Within r²SCAN, NbIrSi (#11) is found to have a ratio of absorption cross-section to particle volume for a small sphere suspended in water at wavelengths of 400 to 700 nm of 11 μm²/μm³ and a ratio of absorption cross-section to particle volume for a small sphere suspended in water at wavelengths of 700 to 1350 nm of 3.0 μm²/μm³.
Within r²SCAN, AgTiS₂ (#194) is found to have a ratio of absorption cross-section to particle volume for a small sphere suspended in water at wavelengths of 400 to 700 nm of 17 μm²/μm³ and a ratio of absorption cross-section to particle volume for a small sphere suspended in water at wavelengths of 700 to 1350 nm of 12 μm²/μm³.
Within r²SCAN, Sc₁₁Pd₄Al₉ (#65) is found to have a ratio of absorption cross-section to particle volume for a small sphere suspended in water at wavelengths of 400 to 700 nm of 16 μm²/μm³ and a ratio of absorption cross-section to particle volume for a small sphere suspended in water at wavelengths of 700 to 1350 nm of 5.1 μm²/μm³.
Ba₂PtSn₂ (#12) was studied in r²SCAN, where its ratio of absorption cross-section to particle volume for a small sphere suspended in water at wavelengths of 400 to 700 nm equals 19 μm²/μm³ and its ratio of absorption cross-section to particle volume for a small sphere suspended in water at wavelengths of 700 to 1350 nm equals 8.1 μm²/μm³.
Fe₃Co (#139) was studied in r²SCAN, where its ratio of absorption cross-section to particle volume for a small sphere suspended in water at wavelengths of 400 to 700 nm equals 15 μm²/μm³ and its ratio of absorption cross-section to particle volume for a small sphere suspended in water at wavelengths of 700 to 1350 nm equals 5.6 μm²/μm³.
Within r²SCAN, CaZr₂Zn₆ (#191) is found to have a ratio of absorption cross-section to particle volume for a small sphere suspended in water at wavelengths of 400 to 700 nm of 22 μm²/μm³ and a ratio of absorption cross-section to particle volume for a small sphere suspended in water at wavelengths of 700 to 1350 nm of 5.4 μm²/μm³.
Within r²SCAN, L12 MnZn₃ is found to have a ratio of absorption cross-section to particle volume for a small sphere suspended in water at wavelengths of 400 to 700 nm of 11 μm²/μm³ and a ratio of absorption cross-section to particle volume for a small sphere suspended in water at wavelengths of 700 to 1350 nm of 3.5 μm²/μm³.
Within r²SCAN, Mg₅Ir (#12) is found to have a ratio of absorption cross-section to particle volume for a small sphere suspended in water at wavelengths of 400 to 700 nm of 14 μm²/μm³ and a ratio of absorption cross-section to particle volume for a small sphere suspended in water at wavelengths of 700 to 1350 nm of 4.0 μm²/μm³.
VFeBeGa (#216) was studied in r²SCAN, where its ratio of absorption cross-section to particle volume for a small sphere suspended in water at wavelengths of 400 to 700 nm equals 11 μm²/μm³ and its ratio of absorption cross-section to particle volume for a small sphere suspended in water at wavelengths of 700 to 1350 nm equals 3.5 μm²/μm³.
Within r²SCAN, Sr₂Zn₄Ge₃Bi (#115) is found to have a ratio of absorption cross-section to particle volume for a small sphere suspended in water at wavelengths of 400 to 700 nm of 11 μm²/μm³ and a ratio of absorption cross-section to particle volume for a small sphere suspended in water at wavelengths of 700 to 1350 nm of 6.1 μm²/μm³.
Within r²SCAN, LaHfTiIr₂ (#119) is found to have a ratio of absorption cross-section to particle volume for a small sphere suspended in water at wavelengths of 400 to 700 nm of 14 μm²/μm³ and a ratio of absorption cross-section to particle volume for a small sphere suspended in water at wavelengths of 700 to 1350 nm of 5.5 μm²/μm³.
BaMgRhIn₃ (#51) was studied in r²SCAN, where its ratio of absorption cross-section to particle volume for a small sphere suspended in water at wavelengths of 400 to 700 nm equals 19 μm²/μm³ and its ratio of absorption cross-section to particle volume for a small sphere suspended in water at wavelengths of 700 to 1350 nm equals 5.9 μm²/μm³.
Y₄Mg (#139) was studied in r²SCAN, where its ratio of absorption cross-section to particle volume for a small sphere suspended in water at wavelengths of 400 to 700 nm equals 20 μm²/μm³ and its ratio of absorption cross-section to particle volume for a small sphere suspended in water at wavelengths of 700 to 1350 nm equals 7.0 μm²/μm³.
GdCu₂In (#225) was studied in r²SCAN, where its ratio of absorption cross-section to particle volume for a small sphere suspended in water at wavelengths of 400 to 700 nm equals 20 μm²/μm³ and its ratio of absorption cross-section to particle volume for a small sphere suspended in water at wavelengths of 700 to 1350 nm equals 5.7 μm²/μm³.
Nb₅Mn₄Fe (#123) was studied in r²SCAN, where its ratio of absorption cross-section to particle volume for a small sphere suspended in water at wavelengths of 400 to 700 nm equals 7.5 μm²/μm³ and its ratio of absorption cross-section to particle volume for a small sphere suspended in water at wavelengths of 700 to 1350 nm equals 2.7 μm²/μm³.
Au₅Sn (#155) was studied in r²SCAN, where its ratio of absorption cross-section to particle volume for a small sphere suspended in water at wavelengths of 400 to 700 nm equals 20 μm²/μm³ and its ratio of absorption cross-section to particle volume for a small sphere suspended in water at wavelengths of 700 to 1350 nm equals 2.7 μm²/μm³.
Within r²SCAN, Y₂ZrP₃ (#139) is found to have a ratio of absorption cross-section to particle volume for a small sphere suspended in water at wavelengths of 400 to 700 nm of 12 μm²/μm³ and a ratio of absorption cross-section to particle volume for a small sphere suspended in water at wavelengths of 700 to 1350 nm of 12 μm²/μm³.
Within r²SCAN, PuNi (#63) is found to have a ratio of absorption cross-section to particle volume for a small sphere suspended in water at wavelengths of 400 to 700 nm of 13 μm²/μm³ and a ratio of absorption cross-section to particle volume for a small sphere suspended in water at wavelengths of 700 to 1350 nm of 4.4 μm²/μm³.
Ba₄ScNb₃O₁₂ (#229) was studied in r²SCAN, where its ratio of absorption cross-section to particle volume for a small sphere suspended in water at wavelengths of 400 to 700 nm equals 1.7 μm²/μm³ and its ratio of absorption cross-section to particle volume for a small sphere suspended in water at wavelengths of 700 to 1350 nm equals 27 μm²/μm³.
Within r²SCAN+rVV10, LaY₂Te₃ (#71) is found to have a ratio of absorption cross-section to particle volume for a small sphere suspended in water at wavelengths of 400 to 700 nm of 25 μm²/μm³ and a ratio of absorption cross-section to particle volume for a small sphere suspended in water at wavelengths of 700 to 1350 nm of 18 μm²/μm³.
Within r²SCAN, TiW (#11) is found to have a ratio of absorption cross-section to particle volume for a small sphere suspended in water at wavelengths of 400 to 700 nm of 14 μm²/μm³ and a ratio of absorption cross-section to particle volume for a small sphere suspended in water at wavelengths of 700 to 1350 nm of 4.9 μm²/μm³.
HfZr₅ (#189) was studied in r²SCAN, where its ratio of absorption cross-section to particle volume for a small sphere suspended in water at wavelengths of 400 to 700 nm equals 11 μm²/μm³ and its ratio of absorption cross-section to particle volume for a small sphere suspended in water at wavelengths of 700 to 1350 nm equals 3.7 μm²/μm³.
Within r²SCAN+rVV10, Au₃SbTe (#160) is found to have a ratio of absorption cross-section to particle volume for a small sphere suspended in water at wavelengths of 400 to 700 nm of 9.0 μm²/μm³ and a ratio of absorption cross-section to particle volume for a small sphere suspended in water at wavelengths of 700 to 1350 nm of 1.8 μm²/μm³.
YZn₉In₂ (#166) was studied in r²SCAN, where its ratio of absorption cross-section to particle volume for a small sphere suspended in water at wavelengths of 400 to 700 nm equals 7.3 μm²/μm³ and its ratio of absorption cross-section to particle volume for a small sphere suspended in water at wavelengths of 700 to 1350 nm equals 2.3 μm²/μm³.